DFT results

O vacancy with added N near the amorphous HfO$_{2}$/amorphous InGa$_{3}$Zn$_{2}$O$_{8}$ interface, a-InGa$_{3}$Zn$_{2}$O$_{8}$ side of interface 1, d = 1.4 Å / TASK (remark: one site in one model; the glass itself may hold the carrier; the defect moves or rebonds away from this site; a nearby site is lower; a lower state of another sort isn't counted; includes a wider rearrangement of the stack; an unsure charge correction; the same calculation in HSE06 missed its lab check) / transition level above valence band of amorphous InGa3Zn2O8 (+3/+1): 1.75 eV
nitrogen on the oxygen site near the interface of a-Al$_{2}$O$_{3}$ on a-InGa$_{3}$Zn$_{2}$O$_{8}$, a-InGa$_{3}$Zn$_{2}$O$_{8}$ side of interface 1, d = 0.2 Å / TASK (remark: one site in one model; the glass itself may hold the carrier; a nearby site is lower; a lower state of another sort isn't counted; includes a wider rearrangement of the stack; an unsure charge correction; the same calculation in HSE06 missed its lab check) / transition level above valence band of amorphous InGa3Zn2O8 (+4/+3): 0.43 eV